SiGe (F4̄3m, No. 216), Si primary knock-on atom (PKA), 11.9 eV PKA bonded to 4 Ge, 144-atom supercell, 0 K, recoil along [0.27 -0.77 1], 48° from the direction to a bonded neighbor, impact parameter 1.0 Å relative to the Si atom 3.8 Å ahead, single trajectory by r2SCAN molecular dynamics => number of germanium vacancies remaining 0.00, number of silicon vacancies remaining 1, residual misplaced atom count (interstitial, shifted or anti-site) 1, number of atoms that replaced another atom of the same element 0.00, final PKA displacement 4.7 angstrom